DFT results

According to r²SCAN, niobium on the hafnium site (6-fold site) in Hf₂Zr₂N₃ (R3m, #160) (1 out of 8) (remark: doubtful: it includes the strain energy of another functional's geometry) has a substitution energy of 1.5 eV.

According to LDA, Ba substituting for La in Mg2LaTaO6 (R-3) (1 in 4) (remark: doubtful: it includes the strain energy of another functional's geometry) has a substitution energy of 4.4 eV.

At the GGA-PBEsol level, antimony on the tin site in SnSi₅C₆ (R3, #146) (1 out of 4) shows a substitution energy of 2.2 eV.

According to LDA, Mn substituting for Mg (site 1 of 2) in MgZnO2 (Cm) (1 in 9) (remark: doubtful: it includes the strain energy of another functional's geometry) has a substitution energy of 2.6 eV.

According to r²SCAN+rVV10, Pb substituting for Ga (4-fold site) in Ga4SnO8 (C2/m) (1 in 8) (remark: doubtful: it includes the strain energy of another functional's geometry) has a substitution energy of 4.4 eV.

At the GGA-PBE level, boron on the germanium site in phenacite-type Ge₃N₄ (1 out of 12) shows a substitution energy of 0.5 eV.

According to PET-OMat-S (machine-learned potential), tellurium on the selenium site in Cu₂AlGaSe₄ (I4̄, #82) (1 out of 16) has a substitution energy of 0.6 eV.

According to PET-OMat-S (machine-learned potential), aluminum on the cadmium site (next to 4 S) in Cd₄S₃Se (Pmm2, #25) (1 out of 16) has a substitution energy of -0.6 eV.

According to PW91, silicon on the aluminum site in CuPt-ordered GaAlAs₂ (1 out of 7) (remark: doubtful: it includes the strain energy of another functional's geometry) has a substitution energy of 2.0 eV.

At the GGA-PBE level, silicon on the gallium site (site 1 of 2) in In₃Ga₂AlP₆ (P3m1, #156) (1 out of 6) (remark: doubtful) shows a substitution energy of 1.2 eV.

According to r²SCAN, N substituting for C in SnSi2CGe2 (P3m1) (1 in 4) has a substitution energy of -0.6 eV.

At the GGA-PBE level, bismuth on the selenium site (site 2 of 5) in Cd₄Hg₂SSe₅ (P3m1, #156) (1 out of 15) shows a substitution energy of 2.4 eV.

According to r²SCAN, arsenic on the germanium site (site 2 of 5) in Ge₅Si₃ (P3m1, #156) (1 out of 20) has a substitution energy of 0.5 eV.

According to r²SCAN+rVV10, Au substituting for Pd in kotulskite (PdTe) (P63/mmc) (1 in 16) (remark: doubtful: it includes the strain energy of another functional's geometry) has a substitution energy of 0.9 eV.

According to GGA-PBE, niobium on the molybdenum site (site 2 of 2) in TaMoN₂ (P3m1, #156) (1 out of 8) (remark: doubtful: it includes the strain energy of another functional's geometry) has a substitution energy of -1.4 eV.

According to PBEsol+D3, indium on the gallium site in zincblende GaBi (1 out of 16) (remark: doubtful: it includes the strain energy of another functional's geometry) has a substitution energy of 0.1 eV.

At the GGA-PBE level, chromium on the vanadium site in NbVN₂ (Pmm2, #25) (1 out of 8) (remark: doubtful) shows a substitution energy of 1.3 eV.

According to SevenNet-l3i5 (machine-learned potential), indium on the niobium site in NbSiC₂ (P3m1, #156) (1 out of 9) has a substitution energy of 1.5 eV.

At the SevenNet-0+D3(BJ) (machine-learned potential) level, aluminum on the gallium site (site 1 of 2) in Ga₂BiSe₄ (P4/nnc, #126) (1 out of 8) shows a substitution energy of -0.6 eV.

At the LDA level, As substituting for S in 2H-MoS2 (P63/mmc) (under +1.5% of biaxial strain in the (0001) plane, 1 in 16) (remark: doubtful: it includes the strain energy of another functional's geometry) shows a substitution energy of 1.9 eV.

At the r²SCAN level, Ge substituting for Sb in Al2AsSb (R3m) (1 in 7) shows a substitution energy of 0.9 eV.

According to SevenNet-0 (machine-learned potential), boron on the carbon site in Zr₃CN₂ (P1̄, #2) (1 out of 4) has a substitution energy of 0.6 eV.

At the PBE+D3 level, gallium on the mercury site (site 1 of 4) in CdHg₃Te₄ (Pmm2, #25) (1 out of 12) (remark: doubtful: it includes the strain energy of another functional's geometry) shows a substitution energy of -0.2 eV.

At the r²SCAN level, bismuth on the titanium site (site 3 of 3) in TiSiC₂ (P3m1, #156) (1 out of 9) shows a substitution energy of 4.6 eV.

At the GGA-PBE level, zinc on the aluminum site in In₂AlP₂As (P3m1, #156) (1 in every 4, with +1.5% equibiaxial strain parallel to (0001) in the ordered crystal's frame) shows a substitution energy of 1.2 eV.

According to r²SCAN, aluminum on the lead site in PbNbO₃ (Pm3̄m, #221) (1 out of 8) (remark: doubtful) has a substitution energy of 0.5 eV.

At the GGA-PBE level, carbon on the germanium site (site 1 of 6) in SnSiGe₂ (P3m1, #156) (1 out of 18) (remark: doubtful) shows a substitution energy of 2.6 eV.

According to PET-MAD-S 1.6 (machine-learned potential), indium on the germanium site (next to 3 S) in SnGeSSe (Pm, #6) (1 out of 8) (remark: doubtful: it includes the strain energy of another functional's geometry) has a substitution energy of -0.5 eV.

At the SevenNet-l3i5 (machine-learned potential) level, chlorine on the selenium site (7-fold site) in Na₆ZnSe₄ (P6₃mc, #186) (1 out of 16) shows a substitution energy of -0.8 eV.

At the LDA level, rubidium on the potassium site in KCuH₃ (I4/mcm, #140) (1 out of 8) (remark: doubtful: it includes the strain energy of another functional's geometry) shows a substitution energy of 0.2 eV.

According to SevenNet-0 (machine-learned potential), arsenic on the tellurium site (next to 3 Mo) in WMoSe₃Te (P3m1, #156) (1 out of 6) (remark: doubtful: it includes the strain energy of another functional's geometry) has a substitution energy of 0.2 eV.

According to PET-OMat-S (machine-learned potential), copper on the magnesium site in cubic Mg₂Ge (1 out of 32) has a substitution energy of 0.9 eV.